Computed values

BaSrW2O8 [I-4, #82]
functional: PBEsol
bulk elastic modulus: 66 GPa

CsLiGeF6 [P312, #149]
functional: HISS
bulk elastic modulus: 27 GPa

RbNaPtH2 [R3m, #160]
functional: MACE-MPA-0+D3(BJ) (machine-learned potential)
bulk elastic modulus: 20 GPa

InCdF3 [Pm-3m, #221]
functional: PET-MAD-S 1.6 (machine-learned potential)
bulk elastic modulus: 71 GPa

BeGa2Te3Se [P1]
functional: B3LYP+SOC
bulk elastic modulus: 35 GPa

HfNbCN [P4/mmm, #123]
functional: PET-OMAD-S (machine-learned potential)
bulk elastic modulus: 259 GPa

Ga8P3As4Sb [Pm, #6]
functional: PBEsol
bulk elastic modulus: 72 GPa

Cu2CdSiSeSTe2 [P1, #1]
functional: MACE-MPA-0 (machine-learned potential)
bulk elastic modulus: 50 GPa

BaPt2B2C [I4/mmm, #139]
functional: PET-OMat-S (machine-learned potential)
bulk elastic modulus: 159 GPa

K2AuCuTe2 [P-6m2, #187]
functional: PBEsol
bulk elastic modulus: 32 GPa

KSrRhH6 [F-43m]
functional: PET-OMAD-S (machine-learned potential)
bulk elastic modulus: 34 GPa

SnSi5C6 [P1]
functional: PET-OMat-S (machine-learned potential)
bulk elastic modulus: 173 GPa

K6PbGeSe6 [Cm, #8]
functional: PBEsol
bulk elastic modulus: 17 GPa

Mg3Ir2RuIn3 [P-62m, #189]
functional: SevenNet-l3i5 (machine-learned potential)
bulk elastic modulus: 113 GPa

Ba2ZnF6 [P-3m1, #164]
functional: SevenNet-0+D3(BJ) (machine-learned potential)
bulk elastic modulus: 73 GPa

Mn2Co4Al3In3 [I4/mmm, #139]
functional: MACE-MPA-0 (machine-learned potential)
bulk elastic modulus: 130 GPa